DFT results

crystal & space group & method & remark & formation energy referenced to the P312 phases of SrSnF$_6$ and SrGeF$_6$ [meV per atom] \\
\hline
Sr$_3$Sn$_2$GeF$_{18}$ & No. 155 & BLYP+D3(BJ) & doubtful: it includes the strain energy of another functional's geometry & 0.484 \\